Mg-Pd-Ag compound MgPd6Ag5 [Cmmm] by DFT-r2SCAN -> interband ε2 (0.5 eV) 17, interband ε2 (0.75 eV) 8.3, interband ε2 (1 eV) 14, interband ε2 (1.25 eV) 15, interband ε2 (1.5 eV) 15, interband ε2 (2 eV) 15
scandium silicide Sc2Si3 [Fdd2] by DFT-r2SCAN -> interband ε2 (3 eV) 17, interband ε2 (5 eV) 12
Y-Sc-Pd-Pt compound YScPdPt [Amm2] by DFT-r2SCAN -> interband ε2 (3 eV) 11, interband ε2 (5 eV) 8.2
palladium rhodium telluride Pd3RhTe2 [Ibam] by DFT-r2SCAN -> interband ε2 (3 eV) 11, interband ε2 (5 eV) 5.6
NiPt3 [Pmmm] by DFT-r2SCAN -> interband ε2 (3 eV) 12, interband ε2 (5 eV) 5.0
C49-TiSi2 by DFT-r2SCAN -> interband ε2 (0.5 eV) 23, interband ε2 (0.75 eV) 22, interband ε2 (1 eV) 23, interband ε2 (1.25 eV) 26, interband ε2 (1.5 eV) 28, interband ε2 (2 eV) 24
Y-Rh-Pd compound Y3Rh7Pd2 [R-3m] by DFT-r2SCAN -> interband ε2 (3 eV) 16, interband ε2 (5 eV) 6.7
Mn-Pt-Cu compound MnPt6Cu [Fm-3m] by DFT-r2SCAN -> interband ε2 (0.5 eV) 102, interband ε2 (0.75 eV) 92, interband ε2 (1 eV) 61, interband ε2 (1.25 eV) 36, interband ε2 (1.5 eV) 28, interband ε2 (2 eV) 22
strontium yttrium selenide Sr3YSe4 [Cmmm] by r²SCAN+rVV10 -> interband ε2 (0.5 eV) 0.13, interband ε2 (0.75 eV) 0.13, interband ε2 (1 eV) 1.8, interband ε2 (1.25 eV) 0.89, interband ε2 (1.5 eV) 0.63, interband ε2 (2 eV) 0.43
Sr-In-Al compound Sr3In2Al2 [C2/m] by DFT-r2SCAN -> interband ε2 (0.5 eV) 25, interband ε2 (0.75 eV) 24, interband ε2 (1 eV) 21, interband ε2 (1.25 eV) 22, interband ε2 (1.5 eV) 21, interband ε2 (2 eV) 16
Ca3Zn3Ga [C2/m] by DFT-r2SCAN -> interband ε2 (0.5 eV) 89, interband ε2 (0.75 eV) 47, interband ε2 (1 eV) 31, interband ε2 (1.25 eV) 22, interband ε2 (1.5 eV) 19, interband ε2 (2 eV) 12
La-Ru-Pt-Sn compound La3RuPt2Sn3 [P-62m] by DFT-r2SCAN -> interband ε2 (3 eV) 15, interband ε2 (5 eV) 8.6
LaYRh2 [Amm2] by DFT-r2SCAN -> interband ε2 (0.5 eV) 50, interband ε2 (0.75 eV) 44, interband ε2 (1 eV) 44, interband ε2 (1.25 eV) 36, interband ε2 (1.5 eV) 32, interband ε2 (2 eV) 27
NbCuGeSi [P4/nmm] by DFT-r2SCAN -> interband ε2 (3 eV) 23, interband ε2 (5 eV) 16
Sr-Cu-Au-Al compound Sr2CuAu3Al4 [P-4m2] by DFT-r2SCAN -> interband ε2 (0.5 eV) 106, interband ε2 (0.75 eV) 54, interband ε2 (1 eV) 31, interband ε2 (1.25 eV) 26, interband ε2 (1.5 eV) 21, interband ε2 (2 eV) 14
VAlB4 [Immm] by DFT-r2SCAN -> interband ε2 (0.5 eV) 42, interband ε2 (0.75 eV) 29, interband ε2 (1 eV) 25, interband ε2 (1.25 eV) 23, interband ε2 (1.5 eV) 19, interband ε2 (2 eV) 14